Computed values

tetragonal Zn2TiO4, p-type carriers by r2SCAN with spin–orbit coupling → S at carrier concentration 1e+18 cm⁻³ and T = 600 K 791 μV/K, S at carrier concentration 1e+19 cm⁻³ and T = 600 K 593 μV/K, S at carrier concentration 1e+20 cm⁻³ and T = 600 K 394 μV/K, S at carrier concentration 1e+21 cm⁻³ and T = 600 K 198 μV/K
C10H12CdN4O4 (No. 2), free carriers (electrons) by HSE06 with spin–orbit coupling → S at carrier concentration 1e+18 cm⁻³ and T = 600 K -708 μV/K, S at carrier concentration 1e+19 cm⁻³ and T = 600 K -510 μV/K, S at carrier concentration 1e+20 cm⁻³ and T = 600 K -312 μV/K, S at carrier concentration 1e+21 cm⁻³ and T = 600 K -116 μV/K
CuScSeS (No. 12), p-type carriers by r2SCAN with spin–orbit coupling (remark: The undoped crystal's own electrons and holes change the coefficient by 10 μV/K or more up to 10¹⁸ per cm³ at 900 K, and the second set's often at heavier doping and lower temperature too. Those values hang on the gap, and on giving electrons and holes the same relaxation time. r2SCAN usually makes a gap too narrow. HSE06 gives these bands a gap of 1.63 eV) → S at carrier concentration 1e+18 cm⁻³ and T = 600 K 542 μV/K, S at carrier concentration 1e+19 cm⁻³ and T = 600 K 349 μV/K, S at carrier concentration 1e+20 cm⁻³ and T = 600 K 192 μV/K, S at carrier concentration 1e+21 cm⁻³ and T = 600 K 107 μV/K
double perovskite Ba2YSbO6, free carriers (electrons) by HSE06 with spin–orbit coupling → S at carrier concentration 1e+18 cm⁻³ and T = 600 K -474 μV/K, S at carrier concentration 1e+19 cm⁻³ and T = 600 K -280 μV/K, S at carrier concentration 1e+20 cm⁻³ and T = 600 K -129 μV/K, S at carrier concentration 1e+21 cm⁻³ and T = 600 K -74 μV/K
Rb2C6O4Br2·2H2O (No. 14), free carriers (electrons) by HSE06 with spin–orbit coupling (remark: The electrons are so heavy that they may hop rather than move in bands, which the calculation assumes) → S at carrier concentration 1e+18 cm⁻³ and T = 600 K -763 μV/K, S at carrier concentration 1e+19 cm⁻³ and T = 600 K -564 μV/K, S at carrier concentration 1e+20 cm⁻³ and T = 600 K -365 μV/K, S at carrier concentration 1e+21 cm⁻³ and T = 600 K -156 μV/K
Cu2GaAlS4 (I-42m), holes by HSE06 with spin–orbit coupling → S at carrier concentration 1e+18 cm⁻³ and T = 600 K 662 μV/K, S at carrier concentration 1e+19 cm⁻³ and T = 600 K 465 μV/K, S at carrier concentration 1e+20 cm⁻³ and T = 600 K 273 μV/K, S at carrier concentration 1e+21 cm⁻³ and T = 600 K 125 μV/K
Zn2GeSiAs4 (No. 121), p-type carriers by r2SCAN with spin–orbit coupling (remark: The undoped crystal's own electrons and holes change the coefficient by 10 μV/K or more up to 10¹⁹ per cm³ at 300 K, up to 10²⁰ at 600 K and up to 10²⁰ at 900 K, and the second set's often at heavier doping and lower temperature too. Those values, of which some even have their sign reversed, hang on the overlap, and on giving electrons and holes the same relaxation time. r2SCAN can close a real gap. HSE06 gives these bands a gap of 0.35 eV) → S at carrier concentration 1e+18 cm⁻³ and T = 600 K -33 μV/K, S at carrier concentration 1e+19 cm⁻³ and T = 600 K 17 μV/K, S at carrier concentration 1e+20 cm⁻³ and T = 600 K 160 μV/K, S at carrier concentration 1e+21 cm⁻³ and T = 600 K 77 μV/K
rocksalt KF, p-type carriers by r2SCAN with spin–orbit coupling (remark: The holes are so heavy that they may hop rather than move in bands, which the calculation assumes) → S at carrier concentration 1e+18 cm⁻³ and T = 600 K 972 μV/K, S at carrier concentration 1e+19 cm⁻³ and T = 600 K 774 μV/K, S at carrier concentration 1e+20 cm⁻³ and T = 600 K 576 μV/K, S at carrier concentration 1e+21 cm⁻³ and T = 600 K 378 μV/K